Relaxed structures from a DFT study of Cu on Al's site at the Al core of the 30° Shockley partial in AlAs (F-43m)

They can include metastable forms and reference structures, such as a clean host or a free molecule. Learned potentials proposed many of the starting structures, and made any amorphous part.

The defect in the dipole's cell (Al287As288Cu, charge -2), relaxed in r2SCAN:
576
Lattice="21.4726 -19.6914 0.9582 20.3661 19.6914 -0.876 0 0 16.0645" pbc="T T T"
As 12.512 9.415 -0.374
Al 14.849 10.228 -0.253
Al 28.771 10.237 -0.317
As 17.219 6.14 -0.204
As 24.19 6.132 -0.175
Al 19.545 6.95 -0.171
Al 26.504 6.949 -0.234
As 19.515 9.409 -0.186
As 26.465 9.409 -0.236
Al 21.838 10.224 -0.182
As 14.875 12.691 -0.229
Al 17.207 13.509 -0.155
Al 24.152 13.503 -0.177
As 21.953 2.856 -0.089
Al 17.289 3.683 -0.138
Al 24.271 3.669 -0.115
As 21.836 12.684 -0.147
As 17.269 15.969 -0.069
As 24.172 15.962 -0.099
Al 15.239 0.411 0.03
Al 22.088 0.397 0.036
Al 19.6 16.805 -0.043
As 12.992 -0.464 0.098
As 26.816 -0.375 0.082
Al 26.922 -2.804 0.245
Al 13.018 -2.927 0.27
As 29.342 -6.945 0.389
As 31.682 -3.593 0.38
Al 10.749 -6.309 0.46
Al 31.669 -6.068 0.479
As 10.781 -3.898 0.466
As 8.404 -7.012 0.593
Al 6.109 -2.898 0.718
Al 34.028 -2.833 0.818
As 6.149 -0.427 0.878
Al 3.908 0.444 0.966
As 41.257 -0.422 1.065
Al 38.962 0.411 1.121
As 34.207 -0.381 1.195
As 4.233 2.889 1.209
Al 6.599 3.682 1.284
As 6.652 6.146 1.378
Al 34.528 3.743 1.458
As 34.58 6.194 1.502
As 32.221 3.015 1.619
Al 8.999 6.937 1.553
Al 29.946 6.999 1.638
Al 11.346 10.266 1.611
As 11.442 2.817 1.66
As 13.708 6.136 1.709
As 29.939 9.449 1.672
As 9.599 -0.618 1.766
Al 13.766 3.675 1.783
Al 27.736 3.666 1.764
As 20.711 6.134 1.844
As 27.656 6.141 1.768
Al 23.032 6.947 1.832
Al 16.04 6.952 1.791
As 16.023 9.413 1.767
As 22.995 9.407 1.822
Al 18.352 10.228 1.82
Al 25.311 10.223 1.781
As 25.302 12.68 1.815
As 30.047 -0.456 1.904
As 18.464 2.862 1.893
As 25.421 2.856 1.9
Al 20.784 3.675 1.905
As 18.365 12.689 1.854
Al 20.689 13.51 1.872
Al 23.057 16.806 1.936
Al 11.795 0.397 2.03
Al 18.625 0.408 2.049
Al 25.562 0.389 2.002
As 20.737 15.97 1.956
As 16.328 -0.418 2.083
As 23.247 -0.42 2.059
As 18.753 -16.816 2.199
Al 21.067 -15.984 2.166
As 21.139 -13.523 2.244
As 21.083 -3.691 2.185
Al 16.446 -2.875 2.203
Al 23.403 -2.871 2.186
Al 32.168 0.644 2.19
Al 16.52 -12.693 2.3
Al 23.463 -12.703 2.256
As 16.53 -10.237 2.329
As 23.49 -10.242 2.284
Al 18.842 -9.421 2.284
Al 25.819 -9.424 2.33
As 18.824 -6.965 2.268
As 25.813 -6.967 2.302
Al 14.186 -6.171 2.341
Al 21.14 -6.146 2.252
As 14.151 -3.714 2.293
As 28.111 -3.685 2.283
Al 30.441 -2.815 2.345
Al 28.142 -6.134 2.373
Al 9.575 -3.02 2.4
As 30.494 -10.276 2.47
Al 11.896 -9.464 2.453
As 11.891 -7.021 2.482
As 32.838 -6.949 2.517
Al 7.247 -6.2 2.616
Al 35.18 -6.16 2.727
As 7.258 -3.75 2.677
As 35.236 -3.699 2.808
Al 7.503 0.402 2.773
Al 37.587 -2.889 2.905
As 2.818 -0.42 2.971
Al 0.534 0.422 3.027
As 37.802 -0.432 3.106
Al 35.502 0.38 3.182
As 7.823 2.821 3.275
As 35.66 2.858 3.425
Al 33.423 6.992 3.53
Al 10.197 3.593 3.608
As 10.181 6.079 3.588
As 31.094 6.252 3.649
As 12.514 9.416 3.643
Al 31.11 3.816 3.651
Al 12.512 6.94 3.695
Al 28.78 10.247 3.694
As 28.865 2.847 3.802
As 14.954 2.858 3.829
As 17.217 6.135 3.814
As 24.192 6.137 3.841
Al 19.544 6.949 3.846
Al 26.505 6.959 3.775
As 19.518 9.41 3.83
As 26.47 9.418 3.78
Al 14.848 10.234 3.764
Al 21.841 10.228 3.835
As 14.869 12.7 3.789
Al 24.167 13.514 3.84
Al 28.987 0.361 3.945
As 21.949 2.859 3.927
Al 17.283 3.676 3.883
Al 24.263 3.675 3.891
As 21.849 12.69 3.868
Al 17.203 13.511 3.865
As 24.217 15.977 3.912
Al 22.09 0.402 4.049
As 17.258 15.972 3.956
Al 19.59 16.805 3.977
As 12.807 -0.433 4.13
As 19.79 -0.418 4.065
As 26.677 -0.423 4.065
Al 15.117 0.406 4.057
As 22.216 -16.808 4.167
Al 17.595 -15.994 4.22
Al 24.55 -15.981 4.183
As 17.607 -3.695 4.215
As 24.577 -3.695 4.221
Al 19.914 -2.873 4.183
As 17.664 -13.529 4.294
As 24.624 -13.52 4.266
Al 19.979 -12.705 4.26
Al 26.961 -12.71 4.336
As 19.999 -10.243 4.29
Al 15.37 -9.429 4.348
Al 22.32 -9.424 4.288
As 15.352 -6.975 4.341
As 22.307 -6.966 4.269
Al 17.66 -6.151 4.277
Al 24.633 -6.149 4.295
Al 12.965 -2.889 4.283
Al 26.904 -2.865 4.252
As 13.065 -10.256 4.439
As 26.995 -10.244 4.351
As 29.343 -6.951 4.406
As 31.71 -3.616 4.408
Al 29.331 -9.424 4.457
Al 10.705 -6.167 4.474
Al 31.677 -6.094 4.501
As 10.668 -3.699 4.477
As 8.4 -6.993 4.609
Al 6.173 -2.886 4.731
Al 34.074 -2.865 4.823
As 6.385 -0.421 4.829
Al 4.068 0.416 4.94
Al 32.211 0.645 4.888
As 41.205 -0.421 5.093
As 34.376 -0.438 5.208
Al 38.908 0.413 5.155
As 4.261 2.874 5.214
Al 6.62 3.665 5.285
As 6.663 6.135 5.382
Al 34.554 3.744 5.456
As 34.584 6.194 5.52
As 32.263 2.984 5.622
Al 9.006 6.931 5.567
Al 11.348 10.261 5.631
As 11.416 2.807 5.688
As 13.703 6.127 5.728
Al 29.945 7.013 5.677
As 29.935 9.459 5.693
Al 13.748 3.661 5.807
Al 27.715 3.677 5.802
As 27.656 6.143 5.778
Al 16.035 6.948 5.807
Al 23.031 6.947 5.849
As 16.023 9.411 5.781
As 22.995 9.406 5.84
Al 18.352 10.227 5.835
Al 25.311 10.222 5.799
As 25.3 12.677 5.836
As 18.465 2.862 5.911
As 25.409 2.858 5.912
Al 20.784 3.675 5.925
As 20.711 6.134 5.862
As 18.37 12.688 5.867
Al 20.693 13.512 5.884
Al 23.072 16.813 5.939
As 30.239 -0.38 5.977
Al 18.618 0.407 6.05
As 20.75 15.973 5.963
As 16.32 -0.417 6.063
As 23.233 -0.423 6.081
Al 25.535 0.399 6.055
As 18.739 -16.816 6.216
Al 21.058 -15.985 6.184
As 21.078 -3.691 6.207
Al 16.431 -2.874 6.209
Al 23.397 -2.876 6.21
Al 11.647 0.382 6.15
As 21.136 -13.523 6.261
Al 16.523 -12.69 6.317
Al 23.46 -12.699 6.273
As 16.529 -10.234 6.349
As 23.491 -10.238 6.299
Al 18.842 -9.42 6.303
Al 25.822 -9.422 6.348
As 18.82 -6.963 6.289
As 25.82 -6.961 6.318
Al 14.179 -6.162 6.347
Al 21.137 -6.147 6.271
As 14.133 -3.706 6.286
As 28.121 -3.67 6.298
Al 30.452 -2.806 6.335
Al 11.891 -9.449 6.448
Al 28.152 -6.131 6.39
As 30.497 -10.281 6.486
As 11.879 -7.003 6.45
As 32.839 -6.955 6.543
Al 7.243 -6.197 6.642
Al 9.554 -2.965 6.576
As 7.247 -3.755 6.723
Al 35.178 -6.157 6.753
As 35.226 -3.694 6.852
Al 37.576 -2.879 6.931
As 2.866 -0.411 6.927
Al 7.428 0.415 6.946
As 9.592 -0.586 6.953
Al 0.571 0.42 7.002
As 37.743 -0.417 7.153
Al 35.437 0.437 7.269
As 7.788 2.849 7.311
As 35.652 2.893 7.455
Al 33.42 6.999 7.546
Al 10.173 3.591 7.631
As 10.176 6.079 7.609
Al 31.112 3.746 7.652
As 31.108 6.202 7.656
Al 12.508 6.937 7.712
As 12.516 9.413 7.66
Al 28.771 10.245 7.715
As 14.963 2.857 7.845
As 28.845 2.881 7.827
As 17.218 6.14 7.83
Al 26.503 6.945 7.798
As 19.516 9.411 7.847
As 26.467 9.405 7.795
Al 14.851 10.23 7.779
As 14.878 12.694 7.803
Al 29.03 0.431 7.947
As 21.95 2.856 7.947
Al 17.282 3.682 7.898
Al 24.265 3.671 7.923
As 24.189 6.131 7.859
Al 19.544 6.951 7.863
Al 21.838 10.228 7.851
As 21.841 12.688 7.886
Al 17.21 13.511 7.877
Al 24.157 13.513 7.855
As 24.19 15.972 7.932
As 17.275 15.972 7.962
Al 19.608 16.807 7.987
As 12.933 -0.438 8.127
As 19.767 -0.415 8.086
As 26.727 -0.41 8.061
Al 15.193 0.404 8.074
Al 22.08 0.399 8.078
As 22.225 -16.809 8.174
Al 17.596 -15.989 8.243
Al 24.56 -15.985 8.186
As 17.59 -3.688 8.23
As 24.587 -3.688 8.236
Al 19.902 -2.87 8.201
As 17.666 -13.525 8.312
As 24.629 -13.523 8.274
Al 19.981 -12.703 8.277
Al 26.968 -12.719 8.343
As 20.004 -10.242 8.305
Al 22.324 -9.422 8.305
As 22.313 -6.963 8.285
Al 17.649 -6.145 8.294
Al 24.638 -6.145 8.312
Al 12.98 -2.896 8.303
Al 26.915 -2.859 8.274
As 26.997 -10.25 8.364
Al 15.36 -9.422 8.364
As 15.337 -6.965 8.357
As 29.342 -6.952 8.424
As 31.69 -3.601 8.419
As 13.048 -10.236 8.452
Al 29.332 -9.427 8.471
Al 10.739 -6.258 8.498
Al 31.671 -6.083 8.516
As 10.739 -3.846 8.507
As 8.403 -7.005 8.627
Al 6.132 -2.872 8.753
Al 34.044 -2.822 8.855
As 6.208 -0.406 8.912
Al 3.954 0.433 8.986
As 41.265 -0.42 9.088
Al 38.964 0.411 9.144
As 34.208 -0.377 9.232
As 4.237 2.886 9.238
Al 6.602 3.678 9.31
As 6.655 6.144 9.408
Al 34.534 3.747 9.496
As 34.583 6.198 9.535
Al 9.002 6.933 9.585
Al 11.347 10.264 9.644
As 11.431 2.811 9.698
As 32.231 3.019 9.654
As 13.706 6.132 9.743
Al 29.955 7.002 9.684
As 29.939 9.451 9.702
Al 13.751 3.668 9.816
As 27.663 6.141 9.8
Al 16.036 6.951 9.824
As 16.023 9.413 9.8
Al 25.308 10.225 9.81
As 25.299 12.68 9.846
As 18.461 2.861 9.927
As 25.426 2.858 9.937
Al 20.781 3.673 9.944
Al 27.734 3.675 9.873
As 20.709 6.132 9.878
Al 23.029 6.945 9.868
As 22.994 9.405 9.854
Al 18.351 10.23 9.852
As 18.366 12.691 9.887
Al 20.69 13.513 9.903
As 9.536 -0.596 10.024
As 30.076 -0.421 9.984
As 20.743 15.974 9.988
Al 23.065 16.81 9.965
As 16.306 -0.414 10.125
As 23.272 -0.418 10.089
Al 11.713 0.378 10.093
Al 18.61 0.406 10.09
Al 25.587 0.401 10.082
As 18.752 -16.816 10.228
Al 21.068 -15.986 10.195
As 21.086 -3.688 10.216
Al 16.429 -2.87 10.238
Al 23.406 -2.871 10.229
As 21.141 -13.525 10.275
Al 16.522 -12.689 10.333
Al 23.466 -12.704 10.286
As 23.492 -10.243 10.315
Al 18.844 -9.418 10.315
As 18.825 -6.961 10.298
As 25.814 -6.966 10.335
Al 21.142 -6.144 10.285
As 14.129 -3.698 10.324
As 28.103 -3.682 10.323
Al 32.219 0.668 10.332
As 16.531 -10.234 10.358
Al 25.821 -9.426 10.361
Al 14.176 -6.155 10.375
Al 28.144 -6.138 10.409
Al 30.428 -2.819 10.361
As 30.496 -10.278 10.505
Al 11.892 -9.447 10.488
As 11.878 -6.999 10.517
Al 9.555 -2.959 10.482
As 32.841 -6.952 10.552
Al 7.242 -6.196 10.649
As 7.252 -3.753 10.719
Al 35.182 -6.159 10.759
As 35.241 -3.699 10.843
Al 37.591 -2.885 10.936
Al 7.517 0.401 10.889
As 2.842 -0.415 10.998
As 37.817 -0.43 11.132
Al 0.549 0.42 11.053
Al 35.513 0.374 11.222
As 7.799 2.837 11.321
As 35.66 2.856 11.462
Al 10.174 3.586 11.634
As 10.179 6.075 11.625
Al 33.427 6.995 11.565
Al 31.136 3.812 11.708
As 31.102 6.252 11.689
Al 12.508 6.937 11.727
As 12.513 9.414 11.677
Al 28.781 10.245 11.728
As 17.213 6.132 11.846
Al 26.503 6.966 11.81
As 26.469 9.423 11.806
Al 14.847 10.233 11.796
As 14.868 12.699 11.822
As 14.946 2.852 11.863
As 28.886 2.857 11.87
Al 17.275 3.672 11.916
Al 24.27 3.67 11.945
As 24.194 6.133 11.872
Al 19.54 6.947 11.879
As 19.516 9.408 11.862
Al 21.839 10.227 11.867
As 21.845 12.689 11.901
Al 17.201 13.512 11.896
Al 24.163 13.512 11.87
As 21.955 2.858 11.959
As 17.257 15.973 11.988
As 24.209 15.976 11.95
Al 19.588 16.806 12.007
As 19.808 -0.416 12.091
As 26.723 -0.406 12.126
Al 15.096 0.4 12.11
Al 22.116 0.401 12.091
Al 29.05 0.371 12.089
As 22.217 -16.809 12.198
Al 24.551 -15.982 12.209
As 17.61 -3.693 12.24
Al 19.918 -2.871 12.216
As 12.776 -0.428 12.206
Al 17.592 -15.995 12.252
As 17.668 -13.529 12.324
As 24.626 -13.52 12.297
Al 19.981 -12.704 12.29
As 20.003 -10.242 12.32
Al 22.324 -9.421 12.32
As 22.312 -6.963 12.301
Al 17.663 -6.149 12.307
Al 24.638 -6.143 12.331
As 24.587 -3.688 12.257
Al 12.957 -2.881 12.33
Al 26.914 -2.851 12.308
Al 26.962 -12.706 12.363
As 26.996 -10.24 12.382
Al 15.373 -9.426 12.378
As 15.355 -6.972 12.365
As 29.346 -6.942 12.441
As 31.705 -3.595 12.429
As 13.069 -10.253 12.464
Al 29.332 -9.417 12.488
Al 10.701 -6.161 12.526
Al 31.677 -6.074 12.525
As 10.658 -3.691 12.546
As 8.399 -6.996 12.64
Al 6.165 -2.895 12.764
Al 34.077 -2.854 12.855
As 6.363 -0.428 12.909
Al 32.268 0.631 12.926
Al 4.054 0.419 12.997
As 41.212 -0.42 13.119
Al 38.914 0.413 13.184
As 34.435 -0.448 13.26
As 4.253 2.878 13.251
Al 6.606 3.685 13.315
As 6.657 6.149 13.419
Al 34.551 3.75 13.494
As 34.594 6.2 13.551
Al 9.002 6.937 13.596
As 11.392 2.784 13.731
As 32.279 2.982 13.679
Al 29.948 7.014 13.717
As 29.939 9.46 13.725
Al 11.346 10.269 13.66
Al 13.736 3.646 13.838
As 13.694 6.115 13.761
As 27.653 6.166 13.805
Al 16.029 6.941 13.839
As 16.018 9.405 13.813
Al 25.309 10.218 13.829
As 18.468 2.862 13.939
As 25.429 2.859 13.949
Al 27.737 3.703 13.883
As 20.712 6.133 13.892
Al 23.033 6.945 13.881
As 22.993 9.404 13.87
Al 18.348 10.223 13.867
As 18.365 12.685 13.899
As 25.295 12.673 13.867
Al 20.689 13.509 13.916
Al 20.788 3.674 13.956
As 20.74 15.97 13.996
Al 23.059 16.81 13.972
As 16.343 -0.423 14.087
As 23.273 -0.413 14.118
As 30.329 -0.304 14.088
Al 18.636 0.407 14.075
As 18.74 -16.815 14.248
Al 21.058 -15.984 14.214
As 21.088 -3.687 14.236
Al 16.445 -2.878 14.24
Al 25.6 0.398 14.154
As 21.138 -13.522 14.292
Al 16.529 -12.687 14.347
Al 23.462 -12.696 14.303
As 23.494 -10.235 14.331
Al 18.846 -9.417 14.333
As 18.826 -6.961 14.318
Al 21.143 -6.143 14.303
As 14.15 -3.717 14.311
As 28.139 -3.641 14.34
Al 23.408 -2.866 14.25
Al 30.46 -2.716 14.35
Al 11.652 0.374 14.269
As 16.535 -10.232 14.378
Al 25.824 -9.413 14.379
As 25.828 -6.951 14.351
Al 14.19 -6.172 14.378
Al 28.158 -6.101 14.423
As 30.496 -10.276 14.518
Al 11.898 -9.463 14.478
As 11.893 -7.021 14.478
As 32.835 -6.947 14.569
Al 7.24 -6.215 14.672
Al 9.543 -3.016 14.657
Al 35.176 -6.157 14.786
As 7.233 -3.77 14.759
As 35.224 -3.698 14.884
Al 37.572 -2.879 14.964
As 2.843 -0.413 14.97
Al 0.552 0.422 15.039
Al 7.356 0.433 15.013
As 37.764 -0.419 15.193
As 9.536 -0.609 15.278
Al 35.461 0.434 15.305
As 7.775 2.858 15.343
As 35.658 2.892 15.49
As 10.171 6.085 15.641
Al 33.418 6.994 15.575
Al 10.166 3.603 15.665
Al 31.055 3.728 15.674
As 31.113 6.195 15.69
Al 12.506 6.939 15.743
As 28.832 2.822 15.839
As 14.968 2.856 15.874
Cu 29.049 0.448 15.98
As 19.777 -0.415 16.111
As 22.22 -16.808 16.209
Al 24.553 -15.98 16.22
Al 19.911 -2.871 16.231
Al 17.599 -15.988 16.277
As 17.668 -13.524 16.344
As 24.626 -13.52 16.308
Al 19.982 -12.702 16.309
As 20.005 -10.241 16.337
Al 22.324 -9.42 16.337
As 22.315 -6.963 16.317
Al 17.657 -6.149 16.325
Al 24.639 -6.137 16.343
As 17.601 -3.692 16.26
As 24.599 -3.684 16.269
Al 26.963 -12.711 16.379
As 26.996 -10.244 16.398
Al 15.365 -9.428 16.395
As 15.347 -6.972 16.386
As 13.056 -10.244 16.483
Al 29.33 -9.419 16.502
